Crystal & Space group & Case & Method & Remark & Result \\
\hline
Cu$_{3}$Mo$_{2}$O$_{9}$ & P$\bar{1}$ & zinc atom occupying a copper lattice site (Zn$_\text{Cu}$) (site 1 of 3), 1 of 6 replaced & r2SCAN & - & net spin moment of the cell 5 μB; largest spin moment on one atom 0.679 μB \\
Ni$_{6}$Co$_{5}$Pt & Pm & - & HSE06 & - & net moment 1.3 μB per atom \\
BaRh$_{3}$Ge$_{2}$ & P6/mmm & - & r2SCAN & - & density of states within about 0.4 eV of the Fermi level 0.342 states/eV per atom \\
La2PtZn3Ga4 & P-4m2 & neutral Ga interstitial, 30-atom cell & rev-vdW-DF2 & - & density of states within about 0.4 eV of the Fermi level 0.342 states/eV per atom \\
TaW$_{2}$S$_{3}$Se$_{3}$ & Cm & isolated sheet, 2-layer stack & r2SCAN+D3(BJ) & doubtful & work function 5.3 eV \\
Ca$_{3}$Mg$_{2}$Al & P2/m & neutral magnesium on the aluminum site (Mg$_\text{Al}$), 48 atoms per supercell & rMS-RPBEl & - & density of states within about 0.4 eV of the Fermi level 0.666 states/eV per atom \\
SrRhGe2Si & I4mm & - & r2SCAN & - & density of states within about 0.4 eV of the Fermi level 0.351 states/eV per atom \\
PtPd$_{5}$ (100) surface & C2/m & 6.7 Å thick film & r2SCAN & - & mean distance to the nearest neighbour 2.733 Å; distance between the film's outermost nuclei 4.627 Å; shortest distance between two atoms 2.697 Å \\
MnCr$_{2}$TaO$_{8}$ (100) surface & Cmmm & 9.5 Å thick film & HSE06 & not the ground state; doubtful & theoretical band gap 0.8 eV \\
Mg2Si & P4/nmm & (100) surface, 10.3 Å film & sX-LDA & doubtful & work function 4.0 eV \\
MgRhCo$_{2}$C & Pmmm & aluminum atom occupying a magnesium lattice site (Al$_\text{Mg}$), 1 of 6 replaced & r2SCAN & - & lattice constant a 3.796 Å; lattice constant b 3.798 Å; lattice constant c 4.018 Å; mean distance from the doped site to its 12 nearest neighbours 2.672 Å; change in volume per atom -0.472 % \\
La$_{6}$SnP$_{2}$Se$_{3}$ & P$\bar{1}$ & neutral selenium self-interstitial (Se$_\text{i}$), 36 atoms per supercell & r2SCAN & - & largest shift of a host atom 2.725 Å \\
Na$_{2}$CdSiSe$_{4}$ (100) surface & I$\bar{4}$ & 16.7 Å thick film & rev-vdW-DF2 & doubtful: it includes the strain energy of another functional's geometry & surface energy 0.3 J/m² \\
LaY2Ni9 & C2/m & - & r2SCAN & - & density of states within about 0.4 eV of the Fermi level 0.950 states/eV per atom \\
CaP & P$\bar{6}$2m & arsenic atom occupying a phosphorus lattice site (As$_\text{P}$) (site 2 of 2), 1 of 36 replaced & PBEsol & - & substitution energy 0.1 eV \\
Cd4MgZn3O8 & P1 & - & LDA & doubtful: the gap is so narrow that the bands may be inverted & mean electron mass 0.06 electron masses \\
Mg5Zn & P-6m2 & (11-20) surface, 6.3 Å film & HSE06 & - & work function 3.3 eV \\
BaAsF (001) surface & Cmcm & 6.5 Å thick film & r2SCAN & - & electron affinity 3.1 eV \\
La$_{9}$In$_{3}$C$_{2}$ & P$\bar{3}$m1 & neutral vacant indium site (Vac$_\text{In}$) (site 2 of 2), 28 atoms per supercell & HSE12s & - & density of states within about 0.4 eV of the Fermi level 0.731 states/eV per atom \\
RbTlIn$_{2}$I$_{2}$Cl$_{2}$ & P2/m & - & r2SCAN & - & theoretical band gap 2.3 eV \\
MnPd$_{7}$ & Fm$\bar{3}$m & silver atom occupying a palladium lattice site (Ag$_\text{Pd}$) (next to 12 Pd), 1 of 28 replaced & r2SCAN & not the ground state & density of states within about 0.4 eV of the Fermi level 0.899 states/eV per atom; spin polarisation near the Fermi level -26.67 %; net spin moment of the cell 26.62 μB; largest spin moment on one atom 4.216 μB \\
Ga$_{2}$AlP$_{3}$ & Pm & - & PBEsol & - & theoretical widest gap near the Fermi level 1.457 eV; theoretical gap between filled and empty levels 1.457 eV \\
Sc8PTe3S3 & R-3m & - & PBEsol & - & density of states within about 0.4 eV of the Fermi level 0.508 states/eV per atom \\
ZnGa$_{2}$S$_{2}$Se$_{2}$ & P1 & - & PET-OMat-S (machine-learned potential) & - & energy of formation -0.7 eV per atom \\
Co$_{2}$Ni$_{6}$SiGe$_{3}$ & Pm & neutral vacant cobalt site (Vac$_\text{Co}$) (next to 5 Ge and 8 Ni), 24 atoms per supercell & HSE06 & - & density of states within about 0.4 eV of the Fermi level 0.318 states/eV per atom \\
Ca$_{3}$Pt$_{4}$Zn$_{7}$ & P$\bar{1}$ & cadmium atom occupying a zinc lattice site (Cd$_\text{Zn}$) (next to 3 Pt and 5 Zn), 1 of 14 replaced & rev-vdW-DF2 & doubtful: it includes the strain energy of another functional's geometry & substitution energy 0.3 eV \\
HfSn$_{2}$GeO$_{8}$ & Cmmm & - & WC & - & theoretical smallest direct gap 1.856 eV \\
Mn$_{2}$Co$_{5}$ & C2/m & - & SOGGA & - & net moment 1.1 μB per atom \\
NaBTiO$_{4}$ & I$\bar{4}$ & cadmium atom occupying a boron lattice site (Cd$_\text{B}$), 1 of 5 replaced & r2SCAN & - & substitution energy 6.4 eV \\
La$_{8}$CuSn$_{2}$ & P$\bar{1}$ & - & PBEsol & - & volume 30 Å³ per atom \\
Ta$_{6}$W$_{5}$Mo & Immm & neutral vacant tantalum site (Vac$_\text{Ta}$) (next to 1 Mo and 7 W), 24 atoms per supercell & PBEsol & - & density of states within about 0.4 eV of the Fermi level 0.816 states/eV per atom \\
tetragonal PbTiO$_{3}$ & P4mm & iron atom occupying a lead lattice site (Fe$_\text{Pb}$), 1 of 8 replaced & r2SCAN & doubtful: the run may have ended in a false, metastable or unconverged electronic or spin state & substitution energy 1.6 eV \\